Crystal & Symmetry & Functional & Bulk modulus [GPa] \\
\hline
cubic Ce4Tc7Ge6 & Im-3m, #229 & PBEsol & 158 \\